Computed values

| crystal | space group | system | method | remark | result |
|---|---|---|---|---|---|
| a-SiO2 slab with 4.1 surface OH per nm² | - | reaction O-H* + Hf(NMe2)4 → O-Hf(NMe2)3* + HNMe2 (Hf(NMe2)4 = tetrakis(dimethylamido)hafnium) at a full inhibitor layer of HCOOH (bound by HCOOH + OH* → CHO2* + H2O; 4.1 per nm²), less one molecule per cell,, 1.45 nm² cell, gas at 10 Pa | transition-state theory on rev-vdW-DF2//r2SCAN+rVV10 | not checked against measurements; from a constrained structure, not a true saddle; one patch of a glass that a learned potential made; the slab has a lower form; with estimated vibrations | log10 of the net rate per site in s⁻¹, ignoring competing reactions (150 °C) 3.0; log10 of the net rate per site in s⁻¹, ignoring competing reactions (250 °C) 1.4; log10 of the net rate per site in s⁻¹, ignoring competing reactions (350 °C) 0.4 |
| Si | - | C-C pair (C_{i}–C_{i}), charge -1, C2h symmetry, local vibrational mode: the 4th highest of 5 | r²SCAN | - | share of the mode's kinetic energy (on the defect's C with the longer distance to its nearest Si) 0.70; share of the mode's kinetic energy (on a Si 1.81 Å from the defect's C) 0.20; share of the mode's kinetic energy (on a Si 1.79 Å from the defect's C) 0.09; angle of the motion from a ⟨100⟩ direction (for the defect's C with the longer distance to its nearest Si) 21 degrees |
| amorphous Si3N4 with surface densities of 4.3 NH2 and 4.3 NH per nm² | - | reaction Ru(chd)(CO)3 → RuC9H8O3(NH2)* (in which the surface's Si-N bond parts, with what it took from the surface in brackets; Ru(chd)(CO)3 = tricarbonyl(1,3-cyclohexadiene)ruthenium) at a full inhibitor layer of acetylacetone (enol) (bound by Hacac + NH2* → C5H7O2* + NH3; 3.4 per nm²), less one molecule per cell,, 1.16 nm² cell, gas at 10 Pa | transition-state theory on rev-vdW-DF2//r2SCAN+rVV10 | not checked against measurements; a lower path may exist; its edge-sharing tetrahedra may be unusually reactive; one patch of a glass that a learned potential made; the slab has a lower form; with estimated vibrations | log10 of the rate constant of the reaction from the adsorbed state in s⁻¹ (250 °C) -5.7 |
| aqueous-phase Ta–O bond scission by HF + H3O⁺ in the Ta2O5 model cluster TaO(OH)2-OTaO(OH)2 | - | 3 further explicit waters, etchant at 1 mol/L, its parts already together, a path on which the metal first binds the new group | ωB97M-V/SMD//B3LYP-D4 | this method missed its lab check; the metal has fewer neighbors than in many solids, so may react far more easily than its film; the metal may hold too few waters; ωB97M-V's barriers on metals are below measured ones; forms with a further bridge, which can be much lower, were left out | gas-phase electronic part of the Gibbs energy barrier at 25 °C 85.3 kJ/mol; continuum solvation part of the Gibbs energy barrier at 25 °C -14.9 kJ/mol; zero-point part of the Gibbs energy barrier at 25 °C -0.7 kJ/mol; thermal enthalpy part of the Gibbs energy barrier at 25 °C -2.8 kJ/mol; entropic (-TΔS) part of the Gibbs energy barrier at 25 °C 4.1 kJ/mol |
| decomposition of chemisorbed or physisorbed CH3CHCHC to surface-bound CH3CCHC and H on Al/Ir-terminated IrAl(110) | - | - | harmonic transition-state theory on RPBE//rev-vdW-DF2 | - | log10 of the forward rate constant in s⁻¹ (200 °C) 4.3; log10 of the forward rate constant in s⁻¹ (300 °C) 5.9; log10 of the forward rate constant in s⁻¹ (400 °C) 7.0; log10 of the backward rate constant in s⁻¹ (300 °C, per site at unit coverages) 2.5 |
| vapor-phase SiH2 insertion into a bond of SiBr4 producing SiH2BrSiBr3 | - | - | PW6B95-D3(BJ)//ωB97X-D3(BJ) | the same calculation in ωB97M-V missed its lab check on activation energies | activation enthalpy at 298 K (from separated reactants, singlet path) -30.9 kJ/mol |
| the gas-phase dissociative electron attachment e⁻ + IrH(PF3)4 → IrH(PF3)3⁻ + PF3 | - | - | ωB97M-V//ωB97X-D3(BJ) | not checked against measurements | thermochemical threshold energy at 0 K -0.29 eV |
| a-HfO2 slab with 6.7 surface OH per nm² | - | reaction O-H* + IMe → O* and (IMe·H)* (IMe = 1,3-dimethylimidazol-2-ylidene), 1.19 nm² cell | r2SCAN+rVV10 | not checked against measurements; one patch of a glass that a learned potential made | reaction energy (from the separated reactants to the adsorbed products, with the surface annealed) -1.51 eV |
| SiClCH3* decomposition to CH3* + SiCl* on an Ni-terminated δ-Ni2Si(100) slab with axes labelled so that b < a < c | - | - | r2SCAN+rVV10//rev-vdW-DF2 | not checked against measurements | reaction energy (each species adsorbed separately) 0.60 eV |
| gas-phase dissociative electron attachment e⁻ + MgH(OiPr) → MgH + OiPr⁻ | - | - | B2GP-PLYP-D3(BJ)//ωB97X-D3(BJ) | not checked against measurements | thermochemical threshold energy at 0 K 2.48 eV |
| cubic Y2O3 | Ia-3 | Al on Y's site, in its lowest form at each charge | HSE | the supercell may bias an open shell's anisotropy; unreliable, as a carrier is only weakly bound; not checked against measurements | slope of the formation energy with tensile biaxial strain in the (001) plane (charge -1, Fermi level at the valence band top, minimum over orientations) 73 meV/%; slope of the formation energy with tensile biaxial strain in the (001) plane (charge -1, Fermi level at the valence band top, maximum over orientations) 104 meV/%; slope of the formation energy with tensile strain under uniaxial stress along [110] (charge -1, Fermi level at the valence band top, minimum over orientations) -1 meV/%; slope of the formation energy with tensile strain under uniaxial stress along [110] (charge -1, Fermi level at the valence band top, maximum over orientations) 59 meV/% |
| gaseous GaMe2Br | - | name: bromodimethylgallium | ωB97M-V//ωB97X-D3(BJ) | not checked against measurements | adiabatic ionization energy 9.31 eV; adiabatic electron affinity 0.50 eV; anion vertical detachment energy 1.55 eV |